{"formula": "rs-GaN with 12.5% Zr and 4.17% charge-compensating vacancies on the cation sites", "case": "fully relaxed, single Ga40Zr6N48 SQS", "xc": "r2SCAN+rVV10", "remark": "this method missed its lab check", "energy relative to the wurtzite phase [meV per formula unit]": 583.3}
{"formula": "reaction AlH2(EtCp)* → AlH(EtCp)* + H* on Al-terminated RuAl(100)", "xc": "optB88-vdW//rev-vdW-DF2", "remark": "this method puts whole depositions too far uphill", "reaction energy (each species adsorbed separately) [eV]": 0.74}
{"formula": "bixbyite In2O3", "sg": "No. 206", "case": "O self-interstitial (O_i), charge 0, C1 symmetry, atom: the defect's O, with 1 O and 2 In as neighbours", "xc": "r2SCAN meta-GGA", "single-atom (Einstein) wavenumber (stiffest axis, with all other atoms held) [cm-1]": 689, "single-atom (Einstein) wavenumber (middle axis, with all other atoms held) [cm-1]": 508, "single-atom (Einstein) wavenumber (softest axis, with all other atoms held) [cm-1]": 208}
{"formula": "the reaction MoF6* + Al* → MoF5* + AlF* on Mo(110)", "xc": "RPBE//rev-vdW-DF2", "remark": "this method puts whole depositions too far uphill; an adsorbed state has a lower form, perhaps behind a barrier", "reaction energy (each species adsorbed separately) [eV]": -2.57}
{"formula": "single selenium atom on an unsupported h-BN monolayer missing one boron atom", "xc": "HSE06-D3(BJ) on r2SCAN+rVV10 geometries", "remark": "r2SCAN+rVV10 missed the one such barrier measured; only between two bound sites, not for getting free; leaving the opening costs more; partly strain, at r2SCAN+rVV10's lattice constant", "barrier to pass through the sheet from where it lands [eV]": 3.39}
{"formula": "aqueous-phase Si–F bond scission by water, assisted by H3PO4, in a Si(OSiH3)3–F cluster representing fluorinated SiO2", "case": "1 M etchant, 3 more waters treated explicitly, associative channel", "xc": "ωB97M-V/C-PCM//B3LYP-D4", "remark": "this method missed its lab check", "Gibbs energy of the reactant complex relative to the separated reactants (25 °C) [kJ/mol]": 38.6, "Gibbs energy of the first transition state relative to the separated reactants (Si-O forms, 25 °C) [kJ/mol]": 59.9, "Gibbs energy of the first intermediate relative to the separated reactants (adduct, 25 °C) [kJ/mol]": 56.4, "Gibbs energy of the third transition state relative to the separated reactants (Si-F breaks and H transfer, 25 °C) [kJ/mol]": 81.8, "Gibbs energy of the product complex relative to the separated reactants (25 °C) [kJ/mol]": 45.5}
{"formula": "Ti in place of one N atom 0.8 Å below the N-terminated ε-TaN(10-11) surface", "case": "relaxed Ti position: off-site", "xc": "r2SCAN+rVV10 on rescaled rev-vdW-DF2 geometries", "remark": "the same calculation in rev-vdW-DF2 missed its lab check on pure metals; reference state: metastable, as a structure with a displaced host atom lies over 1 eV lower", "segregation energy (from the like site 4.8 Å deep, negative if this site is favored) [eV]": -6.83}
{"formula": "SiH2Cl2 adsorbed on amorphous SiO2 with 2.1 OSiMe3 and 2.1 OH per nm²", "case": "coverage 0.69 per nm², intact", "xc": "HSE06-D3//r2SCAN+rVV10", "remark": "not checked against measurements; distant slab atoms move, so it may depend on the cell's size; one small patch, and a learned potential made the glass; the surface is metastable, as it has a lower form", "adsorption energy (negative if bound) [eV]": -0.55}
{"formula": "Cu at an Ru site in a-Ru72B28", "case": "mean value over the sites sampled", "xc": "PBEsol on r2SCAN geometries", "remark": "not checked against measurements; a learned potential made the glass; sites were chosen for an easy hop of the host's atom", "barrier to hop into a neighbouring Ru vacancy [eV]": 0.41}
{"formula": "conversion of adsorbed CH2CN and adsorbed oxygen into adsorbed CHCN and adsorbed OH on Co(0001)", "xc": "optB88-vdW//rev-vdW-DF2", "remark": "not checked against measurements", "reaction energy (each species adsorbed separately) [eV]": 0.51}
{"formula": "gas-phase reaction Ir(CH2CHCHCH2)Cp → IrCp + CH2CHCHCH2", "xc": "RPBE//PBE0-D3(BJ)", "remark": "not checked against measurements", "reaction enthalpy at 298 K [kJ/mol]": 381.1}
{"formula": "sapphire (Al2O3)", "case": "H–H defect pair (H_i–H_i), charge -1, spin 1/2, about C1 symmetry, nucleus: O with 4 Al at 1.86 to 1.99 Å and 1 H at 2.02 Å, 2.02 Å from the atom with the most spin", "xc": "r2SCAN on HSE06 geometries", "remark": "this charge is never the stable one; in a test radical the isotropic part was over 25% off the all-electron value", "isotropic ¹⁷O hyperfine coupling a [MHz]": -42.1, "axial ¹⁷O hyperfine coupling b (A∥ = a + 2b) [MHz]": -9.80}